Si4O5N2/Si(001) interface, Si dangling bond (backed by three Si, a model of the Pb1 centre) with added F near the interface, 1.1 angstroms inside the silicon from interface 2
functional: r²SCAN
remark: one site in one model; the site was built around H, so may be tight; a lower structure may be missing; not checked against measurements
energy released on trapping interstitial fluorine from 5.3 Å inside the silicon (positive if bound, Fermi energy at the silicon valence band top): 2.12 eV
energy gained on trapping F from an interstitial site 5.3 Å deep in the Si with E_F at Si midgap: 2.50 eV
energy cost of moving the bound F to an interstitial site 5.3 Å into the Si when the Fermi level lies at the Si conduction band minimum (CBM): 2.69 eV